DFT results

Compound, Space group, Case, Theory, Ionization energy [eV]
Ag2ZnSiSe4, No. 7, (010) slab, r²SCAN+rVV10, 5.87
Fe2GaV3O12, P-1, (01-1) surface, r²SCAN+U, 7.33
ScAl2BO6, Pnma, (010) surface, DFT (r2SCAN), 7.32
KAs, P212121, (101) surface, DFT (r2SCAN), 2.12
BaAg2O2, No. 141, (100) slab, r²SCAN+rVV10, 4.12
K2Mo2O7, No. 12, (110) slab, DFT (r2SCAN), 7.22
K4Bi3SbO12, No. 148, (0001) slab, DFT (r2SCAN), 4.51
ThTe3, No. 11, (001) slab, r²SCAN+rVV10, 5.84
LaBi2Cu3O3Se3, No. 59, (012) slab, DFT (r2SCAN), 3.85
Li2ZnF4, Cmmm, (110) surface, DFT (r2SCAN), 6.67
Lu2Th(CN2)5, Pmmm, (110) surface, DFT (r2SCAN), 6.17
defect chalcopyrite CdAl2Se4, I-4, (100) surface, r²SCAN+rVV10, 6.18
ZnPSe2S, C2/m, (001) surface, DFT (r2SCAN), 5.94
defect chalcopyrite CdAl2Te4, -, (100) slab, r²SCAN+rVV10, 5.59
PtTiS4, No. 10, (100) slab, r²SCAN+rVV10, 6.29
Cu2HgSnTe2S2, No. 5, (100) slab, r²SCAN+rVV10, 4.89
BSCl, No. 156, (11-20) slab, r²SCAN+rVV10, 6.69
PbMgI4, No. 10, (100) slab, r²SCAN+rVV10, 6.29
FeReO5, No. 85, (001) slab, r²SCAN+U, 8.30
Rb2Cu2ZrTe4, No. 21, (010) slab, r²SCAN+rVV10, 2.25
Cu5SiAsS7, No. 4, (101) slab, DFT (r2SCAN), 5.09
Ge2SiO6, No. 72, (110) slab, DFT (r2SCAN), 8.25
NaSr3O3F, I-43m, (100) surface, DFT (PBEsol), 3.61
wurtzite BeS, No. 186, (10-10) slab, r²SCAN+rVV10, 6.62
MgBeS2, No. 122, (102) slab, DFT (r2SCAN), 6.67
ScAlSF4, No. 123, (101) slab, DFT (r2SCAN), 6.66
ordered In0.8Al0.2As, No. 5, (30-1) slab, DFT (r2SCAN), 5.21
BeSe, No. 160, (11-20) slab, DFT (r2SCAN), 6.31
half-Heusler HfCoSb, -, "(110) slab, nonmagnetic calculation", r²SCAN+rVV10, 4.18
Rb2GeBr4, No. 62, (001) slab, DFT (r2SCAN), 5.32
RhHfF7, No. 14, (100) slab, DFT (r2SCAN), 8.64
wurtzite AlP, P63mc, (10-10) surface, DFT (r2SCAN), 5.90